DFT results

optB88-vdW predicts that HfMgPd2 (Cmmm) has a calculated band gap of 0.0 eV. r²SCAN gives PtSe (R3m) (remark: doubtful) a density of states within about 0.2 eV of the Fermi level of 0.439 states/eV per atom. GGA-PBEsol gives ordered Mg0.6Zn0.4O (I4/mmm) (at 3 GPa) a lowest optical phonon at the zone centre (negative if imaginary) of 113.9 cm⁻¹, a mean lattice thermal conductivity at 300 K of 15.37 W/(m K), a lattice thermal conductivity across the c axis at 300 K of 17.04 W/(m K) and a mean lattice thermal conductivity at 300 K with a single isotope of each element of 15.76 W/(m K). r²SCAN gives AgLi7O4 (P-43m) (remark: doubtful: the cell and its end members may not have kept one structure) an energy of mixing from Li2O and Ag2O in the Fm-3m structure of 93.88 meV/atom. r²SCAN+D3(BJ) gives AlPSeSi (P3m1) a calculated band gap of 1.1 eV. LDA predicts that AlCuTiZn (Pmmm) (on the lattice of TiAuZnAl) has a density of states within about 0.2 eV of the Fermi level of 0.734 states/eV per atom and a mean Fermi velocity of 3.497 10⁵ m/s. DD-r²SCANH gives wurtzite AlN (P63mc) (+0.5% uniaxial strain along [0001]) a calculated smallest direct gap of 6.669 eV. When unstrained AlN (wurtzite, P63mc) is measured, the band gap is 5.9 eV (300 K). GGA-PBEsol predicts that Cl6Cs2Po (Fm-3m) has a static dielectric constant of 8.